Calculated properties

compound, symmetry, case, method, average nearest-neighbor distance [angstrom], film thickness (nucleus to nucleus) [angstrom], shortest interatomic distance [angstrom]
cubic zirconium nitride(110), -, 9.7 Å thick film, r2SCAN, 2.211, 7.914, 2.164
hexagonal Ti2CSb(10-10), "P63/mmc, No. 194", 5.6 Å thick film, r2SCAN, 2.264, 4.705, 2.020
thortveitite-type scandium pyrogermanate(110), -, 15.4 Å thick film, HSE06, 1.800, 14.65, 1.716
RbKCl2, Fm-3m, "(110) surface, 5.4 Å film", HSE06, 3.234, 2.874, 3.184
tetragonal Ta8Sn(100), "I4/mmm, No. 139", 9.8 Å thick film, r2SCAN, 2.778, 7.896, 2.673
rhombohedral Ce2SeF4(10-11), "R-3m, No. 166", 7.0 Å thick film, PBEsol, 2.313, 9.567, 2.008
tetragonal VNiGa(110), "I4mm, No. 107", 3.8 Å thick film, r2SCAN, 2.391, 2.301, 2.369
Mg6PtGa2, P-62m, "(10-10) surface, 6.7 Å film", r2SCAN, 2.776, 4.960, 2.663
Nd2Cu2Cd, Cmmm, "(110) surface, 4.0 Å film", PBEsol, 2.676, 2.826, 2.547
tetragonal Co2CuAl2(110), "I4/mmm, No. 139", 4.0 Å thick film, PBEsol, 2.375, 2.244, 2.231
orthorhombic TaMoB(001), "Cmcm, No. 63", 6.3 Å thick film, r2SCAN, 2.202, 4.628, 1.787
Co2PdSi2, P4/mbm, "(100) surface, 6.6 Å film", r2SCAN, 2.362, 5.220, 2.326
β-tungsten(110), -, 4.4 Å thick film, r2SCAN, 2.489, 3.137, 2.351
tetragonal Hf2Ir(001), "I4/mmm, No. 139", 5.2 Å thick film, r2SCAN, 2.728, 2.968, 2.728
hexagonal CaPtP(11-20), "P63/mmc, No. 194", 4.0 Å thick film, r2SCAN, 2.462, 2.698, 2.251
BaCa2Zn2Ga2, R-3m, "(11-20) surface, 6.8 Å film", r2SCAN, 2.839, 5.776, 2.546